DFT results

When GeVO4 [P-1] is calculated with r²SCAN+U, the energy of formation is -2.15 eV/atom. When LaCrCo$_{8}$Si$_{4}$ [I4/mcm] is calculated with DFT (r2SCAN), the energy of formation is -0.34 eV/atom. We ran r²SCAN+rVV10 on K$_{8}$Ti$_{9}$Te$_{18}$ [Cm] and found that its density is 4.79 g/cm³, its energy above competing phases is 12 meV/atom, its cohesive energy is 3.78 eV/atom and its states at Fermi level is 0.13 per eV per atom. We ran DFT (r2SCAN) on P$_{8}$Se$_{3}$S$_{17}$ [C2] and found that its bulk modulus is 11 GPa. When Ge-II is calculated with DFT (r2SCAN), the density is 6.46 g/cm³, the cohesive energy is 3.52 eV/atom and the states at Fermi level is 0.356 per eV per atom. Experimentally, Ge (Fd-3m) has a density of 5.36 g/cm³ (298 K) and a cohesive energy of 4.07 eV per atom (sublimation energy). When CsMnSe2 [I-4m2] is calculated with DFT (r2SCAN), the energy of formation is -0.98 eV/atom. When ZnWN$_{2}$ [R3m] is calculated with the RPA on the volume (on r²SCAN's orbitals), the volume by the RPA is 10.51 Å³ per atom. When a (010)-oriented surface of Cu$_{7}$MnFe$_{10}$O$_{24}$ [C2/m] is calculated with DFT (r2SCAN), the ionization energy is 5.28 eV. When MnZnGa [P4/nmm] is calculated with DFT (r2SCAN), the net moment is 0.00 μB/atom. When Y$_{5}$C [R$\bar{3}$m] is calculated with DFT (r2SCAN), the density is 4.45 g/cm³, the energy above competing phases is 3 meV/atom, the cohesive energy is 4.91 eV/atom and the states at Fermi level is 0.61 per eV per atom. When InThMo2N5 [R3] is calculated with r²SCAN+rVV10, the density is 8.53 g/cm³, the energy above competing phases is 119 meV/atom, the cohesive energy is 5.80 eV/atom and the states at Fermi level is 0.16 per eV per atom. We ran r²SCAN+rVV10 on CmPS3 [P21/c] and found that its energy of formation is -1.12 eV/atom. We ran r²SCAN+rVV10 on Be2Si [Fm-3m] and found that its density is 2.08 g/cm³, its cohesive energy is 3.95 eV/atom and its states at Fermi level is 0.123 per eV per atom. When PtSiSb$_{2}$ [Pbcn] is calculated with r²SCAN+rVV10, the volume is 21.8 Å³/atom. When MoSiO$_{5}$ [P4/n] is calculated with r²SCAN+rVV10, the density is 4.11 g/cm³, the energy above competing phases is 30 meV/atom and the cohesive energy is 6.06 eV/atom. We ran DFT (r2SCAN) on Li$_{5}$BO$_{4}$ [Pmmn] and found that its computed band gap is 6.20 eV. When V$_{6}$Mo$_{13}$N$_{20}$ [P$\bar{3}$1m] is calculated with DFT (r2SCAN), the bulk modulus is 351 GPa. When a (110)-oriented surface of SrHgSn [F$\bar{4}$3m] is calculated with r²SCAN+rVV10, the work function is 3.61 eV. When CaSiAs$_{2}$S$_{6}$ [P1] is calculated with DFT (r2SCAN), the density is 2.61 g/cm³, the energy above competing phases is 42 meV/atom and the cohesive energy is 3.80 eV/atom. When GaSiAsO$_{5}$ [P1] is calculated with r²SCAN+rVV10, the computed band gap is 4.16 eV. When Cu$_{2}$TaO$_{4}$ [Pnma] is calculated with r²SCAN+rVV10 (remark: the magnetic order is undecided), the largest atomic moment is 0.61 μB, the magnetisation is 0.15 T and the lead of parallel spins over the best other order is 1 meV per magnetic atom. When rocksaline MgWN$_{2}$ is calculated with DFT (r2SCAN), the energy of formation is -1.07 eV/atom. We ran r²SCAN+U on a (100)-oriented surface of CrMo$_{2}$F$_{9}$ [Cmcm] and found that its surface energy is 0.79 J/m2. When KSbTe2 [R-3m] is calculated with r²SCAN+rVV10, the shear modulus is 18 GPa and the Young's modulus is 46 GPa.